## free-standing (101) slab of tetragonal (P42/nmc) HfO<sub>2</sub> with 2 cation layers, hkl in the 3.6 × 3.6 × 5.2 Å cell setting, 4 H<sub>2</sub>O/45 Å² adsorbed on each face
r2SCAN+rVV10 results
remark: not checked against measurements; it may have no barrier to the lower form; only metastable
⟨M–O⟩ bond length of 3-coordinated surface O atoms: 2.10 Å
mean Bader charge of 3-coordinate oxygen at the surface: -1.29 e
⟨M–O⟩ bond length of 4-coordinated surface O atoms: 2.24 Å
mean Bader charge of 4-coordinate oxygen at the surface: -1.34 e
mean cation–OH bond distance for 1-fold coordinated OH at the surface: 2.09 Å
average q<sub>Bader</sub> of surface OH bound to 1 cation: -0.69 e